Computed values

formula  case  theory  remark  F 1s XPS peak position on a binding-energy scale zeroed at the adsorbate-free surface's vacuum level and calibrated with one measured line [eV]
hydroxylated α-Al<sub>2</sub>O<sub>3</sub>(0001) (15.3 bridging OH/nm²)  F atom (bonded to Br; accepting 2 H bonds from O; one of 3 alike) of intact adsorbed BrF3, coverage = 0.73/nm2  PBEsol ΔSCF on r2SCAN+rVV10 geometries  its lab check passed, but had no case like this; less sure, as electrons probably drifted into a level that the hole pulls down  689.20